{"formula": "KCaLuH6", "sg": "P-6m2", "xc": "r2SCAN", "volume [A^3/atom]": 11.9}
{"formula": "ScIn2GaO6", "sg": "R3", "xc": "r2SCAN", "bulk modulus B0 [GPa]": 188}